Simulation summary

crystal & symmetry & theory & remark & result & experimental value \\
\hline
BaSiO3 & R-3m & r2SCAN & - & lattice thermal conductivity along a at 300 K by the Boltzmann equation in r2SCAN 3.33 W/(m K); lattice thermal conductivity along b at 300 K by the Boltzmann equation in r2SCAN 3.33 W/(m K); lattice thermal conductivity along c at 300 K by the Boltzmann equation in r2SCAN 5.87 W/(m K); free path beyond which half of the heat is carried at 300 K by the Boltzmann equation in r2SCAN 25.8 nm; mean lattice thermal conductivity with one isotope of each element at 300 K by the Boltzmann equation in r2SCAN 4.19 W/(m K); share of the heat-carrying phonons' scattering that is by four-phonon collisions at 300 K by the Boltzmann equation in r2SCAN 5.8 % & - \\
cubic ZnSc2O4 & #227 & r2SCAN & - & lattice thermal conductivity along a at 300 K by the Boltzmann equation in r2SCAN 15.31 W/(m K); lattice thermal conductivity along b at 300 K by the Boltzmann equation in r2SCAN 15.31 W/(m K); lattice thermal conductivity along c at 300 K by the Boltzmann equation in r2SCAN 15.31 W/(m K); free path beyond which half of the heat is carried at 300 K by the Boltzmann equation in r2SCAN 97.8 nm; mean lattice thermal conductivity with one isotope of each element at 300 K by the Boltzmann equation in r2SCAN 15.48 W/(m K); share of the heat-carrying phonons' scattering that is by four-phonon collisions at 300 K by the Boltzmann equation in r2SCAN 5.2 % & - \\
triclinic Lu4HfGe2O12 & #2 & r2SCAN & - & lattice thermal conductivity along a at 300 K by the Boltzmann equation in r2SCAN 2.87 W/(m K); lattice thermal conductivity along b at 300 K by the Boltzmann equation in r2SCAN 3.43 W/(m K); lattice thermal conductivity along c at 300 K by the Boltzmann equation in r2SCAN 3.57 W/(m K); free path beyond which half of the heat is carried at 300 K by the Boltzmann equation in r2SCAN 28.8 nm; mean lattice thermal conductivity with one isotope of each element at 300 K by the Boltzmann equation in r2SCAN 3.29 W/(m K); share of the heat-carrying phonons' scattering that is by four-phonon collisions at 300 K by the Boltzmann equation in r2SCAN 11.2 % & - \\
tetragonal ordered Mg0.5Zn0.5S & #115 & r2SCAN & - & lattice thermal conductivity along a at 300 K by the Boltzmann equation in r2SCAN 18.90 W/(m K); lattice thermal conductivity along b at 300 K by the Boltzmann equation in r2SCAN 18.90 W/(m K); lattice thermal conductivity along c at 300 K by the Boltzmann equation in r2SCAN 15.03 W/(m K); free path beyond which half of the heat is carried at 300 K by the Boltzmann equation in r2SCAN 96.3 nm; mean lattice thermal conductivity with one isotope of each element at 300 K by the Boltzmann equation in r2SCAN 18.55 W/(m K); share of the heat-carrying phonons' scattering that is by four-phonon collisions at 300 K by the Boltzmann equation in r2SCAN 9.7 % & - \\
orthorhombic Ba3CeSe7 & #44 & r²SCAN+rVV10 & - & lattice thermal conductivity along a at 300 K by the Boltzmann equation in r2SCAN 1.65 W/(m K); lattice thermal conductivity along b at 300 K by the Boltzmann equation in r2SCAN 1.30 W/(m K); lattice thermal conductivity along c at 300 K by the Boltzmann equation in r2SCAN 1.13 W/(m K); free path beyond which half of the heat is carried at 300 K by the Boltzmann equation in r2SCAN 20.8 nm; mean lattice thermal conductivity with one isotope of each element at 300 K by the Boltzmann equation in r2SCAN 1.37 W/(m K); share of the heat-carrying phonons' scattering that is by four-phonon collisions at 300 K by the Boltzmann equation in r2SCAN 7.7 % & - \\
K5InSe4 & Pmn21 & r²SCAN+rVV10 & - & lattice thermal conductivity along a at 300 K by the Boltzmann equation in r2SCAN 0.90 W/(m K); lattice thermal conductivity along b at 300 K by the Boltzmann equation in r2SCAN 0.39 W/(m K); lattice thermal conductivity along c at 300 K by the Boltzmann equation in r2SCAN 0.61 W/(m K); free path beyond which half of the heat is carried at 300 K by the Boltzmann equation in r2SCAN 18.3 nm; mean lattice thermal conductivity with one isotope of each element at 300 K by the Boltzmann equation in r2SCAN 0.64 W/(m K); share of the heat-carrying phonons' scattering that is by four-phonon collisions at 300 K by the Boltzmann equation in r2SCAN 11.4 % & - \\
monoclinic In4Te2S & #10 & r²SCAN+rVV10 & - & lattice thermal conductivity along a at 300 K by the Boltzmann equation in r2SCAN 0.25 W/(m K); lattice thermal conductivity along b at 300 K by the Boltzmann equation in r2SCAN 0.57 W/(m K); lattice thermal conductivity along c at 300 K by the Boltzmann equation in r2SCAN 0.39 W/(m K); free path beyond which half of the heat is carried at 300 K by the Boltzmann equation in r2SCAN 11.7 nm; mean lattice thermal conductivity with one isotope of each element at 300 K by the Boltzmann equation in r2SCAN 0.40 W/(m K); share of the heat-carrying phonons' scattering that is by four-phonon collisions at 300 K by the Boltzmann equation in r2SCAN 23.0 % & - \\
monoclinic ordered Ba0.2Sr0.8O & #12 & r2SCAN & - & lattice thermal conductivity along a at 300 K by the Boltzmann equation in r2SCAN 4.09 W/(m K); lattice thermal conductivity along b at 300 K by the Boltzmann equation in r2SCAN 5.00 W/(m K); lattice thermal conductivity along c at 300 K by the Boltzmann equation in r2SCAN 3.83 W/(m K); free path beyond which half of the heat is carried at 300 K by the Boltzmann equation in r2SCAN 38.9 nm; mean lattice thermal conductivity with one isotope of each element at 300 K by the Boltzmann equation in r2SCAN 4.16 W/(m K); share of the heat-carrying phonons' scattering that is by four-phonon collisions at 300 K by the Boltzmann equation in r2SCAN 8.1 % & - \\
rhombohedral Sc6MoO12 & #148 & r2SCAN & - & lattice thermal conductivity along a at 300 K by the Boltzmann equation in r2SCAN 4.32 W/(m K); lattice thermal conductivity along b at 300 K by the Boltzmann equation in r2SCAN 4.32 W/(m K); lattice thermal conductivity along c at 300 K by the Boltzmann equation in r2SCAN 5.77 W/(m K); free path beyond which half of the heat is carried at 300 K by the Boltzmann equation in r2SCAN 30.0 nm; mean lattice thermal conductivity with one isotope of each element at 300 K by the Boltzmann equation in r2SCAN 4.81 W/(m K); share of the heat-carrying phonons' scattering that is by four-phonon collisions at 300 K by the Boltzmann equation in r2SCAN 13.5 % & - \\
corundum-type Mg4Nb2O9 & - & r2SCAN & - & lattice thermal conductivity along a at 300 K by the Boltzmann equation in r2SCAN 7.41 W/(m K); lattice thermal conductivity along b at 300 K by the Boltzmann equation in r2SCAN 7.41 W/(m K); lattice thermal conductivity along c at 300 K by the Boltzmann equation in r2SCAN 7.77 W/(m K); free path beyond which half of the heat is carried at 300 K by the Boltzmann equation in r2SCAN 48.5 nm; mean lattice thermal conductivity with one isotope of each element at 300 K by the Boltzmann equation in r2SCAN 7.60 W/(m K); share of the heat-carrying phonons' scattering that is by four-phonon collisions at 300 K by the Boltzmann equation in r2SCAN 5.7 % & - \\
trigonal CsAgIn2Te4 & #152 & r2SCAN & - & lattice thermal conductivity along a at 300 K by the Boltzmann equation in r2SCAN 0.57 W/(m K); lattice thermal conductivity along b at 300 K by the Boltzmann equation in r2SCAN 0.57 W/(m K); lattice thermal conductivity along c at 300 K by the Boltzmann equation in r2SCAN 0.56 W/(m K); free path beyond which half of the heat is carried at 300 K by the Boltzmann equation in r2SCAN 33.9 nm; mean lattice thermal conductivity with one isotope of each element at 300 K by the Boltzmann equation in r2SCAN 0.57 W/(m K); share of the heat-carrying phonons' scattering that is by four-phonon collisions at 300 K by the Boltzmann equation in r2SCAN 10.6 % & - \\
monoclinic MgPtO3 & #12 & r2SCAN & - & lattice thermal conductivity along a at 300 K by the Boltzmann equation in r2SCAN 28.40 W/(m K); lattice thermal conductivity along b at 300 K by the Boltzmann equation in r2SCAN 27.22 W/(m K); lattice thermal conductivity along c at 300 K by the Boltzmann equation in r2SCAN 17.62 W/(m K); free path beyond which half of the heat is carried at 300 K by the Boltzmann equation in r2SCAN 88.3 nm; mean lattice thermal conductivity with one isotope of each element at 300 K by the Boltzmann equation in r2SCAN 24.84 W/(m K); share of the heat-carrying phonons' scattering that is by four-phonon collisions at 300 K by the Boltzmann equation in r2SCAN 4.0 % & - \\
rhombohedral BeGaBO4 & #148 & r2SCAN & - & lattice thermal conductivity along a at 300 K by the Boltzmann equation in r2SCAN 11.35 W/(m K); lattice thermal conductivity along b at 300 K by the Boltzmann equation in r2SCAN 11.35 W/(m K); lattice thermal conductivity along c at 300 K by the Boltzmann equation in r2SCAN 16.84 W/(m K); free path beyond which half of the heat is carried at 300 K by the Boltzmann equation in r2SCAN 105.1 nm; mean lattice thermal conductivity with one isotope of each element at 300 K by the Boltzmann equation in r2SCAN 13.31 W/(m K); share of the heat-carrying phonons' scattering that is by four-phonon collisions at 300 K by the Boltzmann equation in r2SCAN 2.9 % & - \\
orthorhombic KTiTaO5 & #62 & r2SCAN & - & lattice thermal conductivity along a at 300 K by the Boltzmann equation in r2SCAN 2.17 W/(m K); lattice thermal conductivity along b at 300 K by the Boltzmann equation in r2SCAN 4.30 W/(m K); lattice thermal conductivity along c at 300 K by the Boltzmann equation in r2SCAN 0.88 W/(m K); free path beyond which half of the heat is carried at 300 K by the Boltzmann equation in r2SCAN 8.2 nm; mean lattice thermal conductivity with one isotope of each element at 300 K by the Boltzmann equation in r2SCAN 2.46 W/(m K); share of the heat-carrying phonons' scattering that is by four-phonon collisions at 300 K by the Boltzmann equation in r2SCAN 10.2 % & - \\
tetragonal aluminum arsenate & #82 & r2SCAN & - & lattice thermal conductivity along a at 300 K by the Boltzmann equation in r2SCAN 8.39 W/(m K); lattice thermal conductivity along b at 300 K by the Boltzmann equation in r2SCAN 8.39 W/(m K); lattice thermal conductivity along c at 300 K by the Boltzmann equation in r2SCAN 5.42 W/(m K); free path beyond which half of the heat is carried at 300 K by the Boltzmann equation in r2SCAN 13.7 nm; mean lattice thermal conductivity with one isotope of each element at 300 K by the Boltzmann equation in r2SCAN 7.40 W/(m K); share of the heat-carrying phonons' scattering that is by four-phonon collisions at 300 K by the Boltzmann equation in r2SCAN 43.9 % & - \\
olivine-type Ca2GeS4 & - & r²SCAN+rVV10 & - & lattice thermal conductivity along a at 300 K by the Boltzmann equation in r2SCAN 2.59 W/(m K); lattice thermal conductivity along b at 300 K by the Boltzmann equation in r2SCAN 3.95 W/(m K); lattice thermal conductivity along c at 300 K by the Boltzmann equation in r2SCAN 4.98 W/(m K); free path beyond which half of the heat is carried at 300 K by the Boltzmann equation in r2SCAN 43.7 nm; mean lattice thermal conductivity with one isotope of each element at 300 K by the Boltzmann equation in r2SCAN 3.90 W/(m K); share of the heat-carrying phonons' scattering that is by four-phonon collisions at 300 K by the Boltzmann equation in r2SCAN 7.9 % & - \\
Mg3SeS2 & Cc & r2SCAN & - & lattice thermal conductivity along a at 300 K by the Boltzmann equation in r2SCAN 14.26 W/(m K); lattice thermal conductivity along b at 300 K by the Boltzmann equation in r2SCAN 12.11 W/(m K); lattice thermal conductivity along c at 300 K by the Boltzmann equation in r2SCAN 14.34 W/(m K); free path beyond which half of the heat is carried at 300 K by the Boltzmann equation in r2SCAN 104.8 nm; mean lattice thermal conductivity with one isotope of each element at 300 K by the Boltzmann equation in r2SCAN 14.07 W/(m K); share of the heat-carrying phonons' scattering that is by four-phonon collisions at 300 K by the Boltzmann equation in r2SCAN 8.3 % & - \\
trigonal CaZn7O8 & #156 & r2SCAN & - & lattice thermal conductivity along a at 300 K by the Boltzmann equation in r2SCAN 12.71 W/(m K); lattice thermal conductivity along b at 300 K by the Boltzmann equation in r2SCAN 12.71 W/(m K); lattice thermal conductivity along c at 300 K by the Boltzmann equation in r2SCAN 13.91 W/(m K); free path beyond which half of the heat is carried at 300 K by the Boltzmann equation in r2SCAN 41.4 nm; mean lattice thermal conductivity with one isotope of each element at 300 K by the Boltzmann equation in r2SCAN 13.76 W/(m K); share of the heat-carrying phonons' scattering that is by four-phonon collisions at 300 K by the Boltzmann equation in r2SCAN 8.1 % & - \\
trigonal Li2ScMgSnSb & #156 & r2SCAN & without scattering by electrons; metallic, and in good metals electrons carry most of the heat; the lattice part leaves out scattering by electrons, so may be too high & lattice thermal conductivity along a at 300 K by the Boltzmann equation in r2SCAN 1.96 W/(m K); lattice thermal conductivity along b at 300 K by the Boltzmann equation in r2SCAN 1.96 W/(m K); lattice thermal conductivity along c at 300 K by the Boltzmann equation in r2SCAN 1.85 W/(m K); mean lattice thermal conductivity with one isotope of each element at 300 K by the Boltzmann equation in r2SCAN 1.94 W/(m K); lattice thermal conductivity in its best direction at 300 K by the Boltzmann equation in r2SCAN 1.96 W/(m K) & - \\
trigonal In2Ga3O6N & #156 & r2SCAN & - & lattice thermal conductivity along a at 300 K by the Boltzmann equation in r2SCAN 22.05 W/(m K); lattice thermal conductivity along b at 300 K by the Boltzmann equation in r2SCAN 22.05 W/(m K); lattice thermal conductivity along c at 300 K by the Boltzmann equation in r2SCAN 13.31 W/(m K); free path beyond which half of the heat is carried at 300 K by the Boltzmann equation in r2SCAN 103.5 nm; mean lattice thermal conductivity with one isotope of each element at 300 K by the Boltzmann equation in r2SCAN 19.29 W/(m K); share of the heat-carrying phonons' scattering that is by four-phonon collisions at 300 K by the Boltzmann equation in r2SCAN 3.2 % & - \\
cubic PdSi64 & #215 & r2SCAN & - & lattice thermal conductivity along a at 300 K by the Boltzmann equation in r2SCAN 7.82 W/(m K); lattice thermal conductivity along b at 300 K by the Boltzmann equation in r2SCAN 7.82 W/(m K); lattice thermal conductivity along c at 300 K by the Boltzmann equation in r2SCAN 7.82 W/(m K); free path beyond which half of the heat is carried at 300 K by the Boltzmann equation in r2SCAN 11.8 nm; mean lattice thermal conductivity with one isotope of each element at 300 K by the Boltzmann equation in r2SCAN 7.98 W/(m K); share of the heat-carrying phonons' scattering that is by four-phonon collisions at 300 K by the Boltzmann equation in r2SCAN 7.0 % & - \\
monoclinic antimony telluride & #12 & r²SCAN+rVV10 & - & lattice thermal conductivity along a at 300 K by the Boltzmann equation in r2SCAN 0.66 W/(m K); lattice thermal conductivity along b at 300 K by the Boltzmann equation in r2SCAN 1.86 W/(m K); lattice thermal conductivity along c at 300 K by the Boltzmann equation in r2SCAN 1.03 W/(m K); free path beyond which half of the heat is carried at 300 K by the Boltzmann equation in r2SCAN 18.7 nm; mean lattice thermal conductivity with one isotope of each element at 300 K by the Boltzmann equation in r2SCAN 1.18 W/(m K); share of the heat-carrying phonons' scattering that is by four-phonon collisions at 300 K by the Boltzmann equation in r2SCAN 8.4 % & Sb2Te3 (R-3m): thermal conductivity = 4 W/(m K) (in the basal plane, bulk, approximate), thermal conductivity = 1 W/(m K) (along c, bulk, approximate) \\
HgCd2ZnSe4 & I-42m & r²SCAN+rVV10 & - & lattice thermal conductivity along a at 300 K by the Boltzmann equation in r2SCAN 1.45 W/(m K); lattice thermal conductivity along b at 300 K by the Boltzmann equation in r2SCAN 1.45 W/(m K); lattice thermal conductivity along c at 300 K by the Boltzmann equation in r2SCAN 1.35 W/(m K); free path beyond which half of the heat is carried at 300 K by the Boltzmann equation in r2SCAN 19.3 nm; mean lattice thermal conductivity with one isotope of each element at 300 K by the Boltzmann equation in r2SCAN 1.42 W/(m K); share of the heat-carrying phonons' scattering that is by four-phonon collisions in r2SCAN with dispersion forces at 300 K 34 % & - \\